Simulation summary

Calculations on Bi incorporated on the Ru sublattice (Bi_Ru) in monoclinic Sr2CaRuO6 in #14 (1-in-4 replacement) with r²SCAN yield a lattice constant a of 5.769 Å, a lattice constant b of 5.900 Å, a lattice constant c of 10.01 Å, a mean distance from the doped site to its 6 nearest neighbours of 2.090 Å and a change in volume per atom of 2.568 %.
With GGA-PBEsol, we obtain for Mn2Co2SiGe in P-6m2 a net moment of 0.87 μB per atom.
With HISS, we obtain for the (110) surface plane of tetragonal MnCu3Al4 in #123 (d_slab = 4.1 Å) a computed band gap of 0.00 eV.
Calculations on tetragonal Ba4Zn in #87 with r²SCAN yield a density of states within about 0.4 eV of the Fermi level of 1.153 states/eV per atom.
With PET-OMat-S (machine-learned potential), we obtain for CoCuSn4 in P4/mmm (remark: without LO-TO splitting) a top optical phonon of 166 cm⁻¹.
Calculations on Ir incorporated on the Sn sublattice (Ir_Sn) (6-fold site) in monoclinic tritin tetroxide (Sn3O4) in #14 (1-in-12 replacement) with DD-RSH-CAM yield a computed gap between filled and empty levels of 2.111 eV, a net spin moment of the cell of 1 μB and a largest spin moment on one atom of 0.646 μB.
Calculations on a neutral Mg-on-Ga antisite defect (Mg_Ga) (9-fold site) in tetragonal Mg2Ga5 in #139 (28-atom host supercell, Ga-rich regime) with PET-OMAD-S (machine-learned potential) yield a defect formation energy of 0.36 eV.
Calculations on Al incorporated on the B sublattice (Al_B) in hexagonal Ca3BPO3 in #194 (1-in-6 replacement) with r²SCAN yield a substitution energy of 1.61 eV.
With PET-OMat-S (machine-learned potential), we obtain for CaCuAl in Pnma (remark: without LO-TO splitting) a top optical phonon of 253 cm⁻¹.
With HSE, we obtain for the (110) surface of HfIrSn in F-43m (8.9 Å film) a computed band gap of 0.00 eV.
With rVV10, we obtain for N incorporated on the S sublattice (N_S) (site 3 of 5) in trigonal NbW3S5Te3 in #156 (1-in-15 replacement) a substitution energy of 1.74 eV.
With PBEsol+DMFT, we obtain for Ni2AuSn2Sb2 in R-3m a largest lasting moment of a d shell in the paramagnet of 0.055 μB, a largest instantaneous moment of a d shell of 0.958 μB and a mass enhancement of the quasiparticles of 1.128.